- CCHCHCCO* dissociation into CCHCHC* and CO* on Rh(211): r2SCAN+rVV10//rev-vdW-DF2 (remark: the same calculation in rev-vdW-DF2 missed its lab check; the slab's lower magnetic state isn't used) activation barrier from the adsorbed reactant 0.47 eV
- Mo2N (space group I41/amd), dissolved Ti, rich limits set by the pure elements or spontaneous vacancies, ignoring other compounds: optB86b-vdW on r2SCAN geometries (remark: not checked against measurements; the host's order may not be its lowest; the perfect host can distort, which makes this less sure; a lower, rearranged form of the interstitial may be missing; this route is in doubt) equilibrium activation energy of diffusion as an interstitial, from its most stable site (Mo-rich) 7.34 eV, equilibrium activation energy of diffusion as an interstitial, from its most stable site (N-rich) 7.59 eV
- oxygen vacancy in amorphous InGaZnO4 (cooling rate 270 K/ps), averaged across samples: DD-PBE0 + transition-state theory with r2SCAN prefactors (remark: a learned potential made the glass; not checked against measurements) activation energy of the defect's diffusivity (charge +2, 100 to 400 °C) 1.48 eV
- clean CoSi2(111) surface with Si–Co–Si trilayer termination, N atom (in C3H10AlN; bonded to 3 C and Al) of reacted AlH3(NMe3) (split into C3H11AlN (on Co and Si) and H (on Co)), adsorption density 0.91 nm⁻²: r2SCAN on r2SCAN+rVV10 geometries (remark: other products may be lower; the hole is probably overscreened in this small cell) Bader charge of N (with the core hole, counting its charge) -1.21 e, adsorbate's gain of Bader electrons with the core hole (which overstates the charge transfer) 0.46
- amorphous SiBCN network in which 8% of the atoms are hydrogen (simulation cell Si28B24N54C8H10), reaction Si-N + NH3 → Si-NH2 + H-N of one molecule with one Si-N bond, at one 1.74 Å bond picked as typical, with the attacked Si bonded to 4 N, and the leaving N to 1 B and 2 Si at angles of 116° and 121° to the bond, with the molecule beside it, before it reacts: r2SCAN+rVV10 (remark: the glass is a bond-switching model; other bonds change too) distance from the attacked Si to the leaving N 1.79 Å, distance from the attacked Si to the molecule's N 1.99 Å, distance from the molecule's N to the transferred H 1.02 Å, distance from the leaving N to the transferred H 2.65 Å
- amorphous SiO2 surface with an OH density of 4.1 nm⁻², reaction O-H* + Ru(C6H6)(chd) → O-Ru(C6H6)(chd·H)* (Ru(C6H6)(chd) = (benzene)(1,3-cyclohexadiene)ruthenium) at a full inhibitor layer of (dimethylamino)trimethylsilane (bound by SiMe3(NMe2) + H* → SiC3H9* + C2H7N; 2.8 per nm²), 10 Pa gas pressure, 1.45 nm² cell: transition-state theory on ωB97M-V//r2SCAN+rVV10 (remark: not checked against measurements; a spectator ligand has slipped on or left its metal; one patch of a glass that a learned potential made; the slab has a lower form; with estimated vibrations) Arrhenius activation energy of the reaction from the adsorbed state (250 °C) 3.56 eV, log10 of the rate constant of the reaction from the adsorbed state in s⁻¹ (250 °C) -21.8, log10 of the reverse rate constant in s⁻¹ (250 °C) 7.5, log10 of the forward rate per site in s⁻¹, ignoring the reverse reaction (250 °C) -29.3
- bare Ru(0001) versus methylated amorphous SiO2 (a model of SiOCH), with 2.8 Si-CH3 and 1.4 OH per nm², initial uptake of tricarbonyl(trimethylenemethane)ruthenium after the inhibitor C6H6 (100 Pa; a layer with a one-molecule gap in each cell wherever it stays), 10 Pa precursor partial pressure: transition-state theory on r2SCAN+rVV10 (no better than guessing on published processes) (remark: this method missed its lab check on sticking probabilities; first steps on ideal surfaces, not a film's selectivity; one patch of a glass that a learned potential made; the slab may have a lower form; this approach missed its lab check on selectivity; uptake on Ru(0001) may be too high; uptake on SiOCH may be too low) log10 of the uptake rate on Ru(0001) over that on SiOCH (150 °C) 11.0
- gaseous c-C3H6, name: cyclopropane: r2SCAN-D4//ωB97X-D3(BJ) adiabatic ionization energy 9.53 eV